| crystal | symmetry | system | method | remark | result |
|---|---|---|---|---|---|
| Rb2ZrCl4Br2(010) surface | C2/m | thickness t = 10.9 Å | r²SCAN | - | electron affinity χ 3.64 eV |
| BaCuCrTe3 | P21/m | - | optB88-vdW | doubtful: it includes the strain energy of another functional's geometry | E_form -0.69 eV atom⁻¹ |
| AgVF6 | C2/m | neutral vanadium vacancy, 32-atom supercell, elemental reference states | r²SCAN | doubtful: it includes the strain energy of another functional's geometry | formation energy 16.32 eV |
| CeRu2P2 | I4/mmm | - | r²SCAN | - | calculated energy gap 0.00 eV |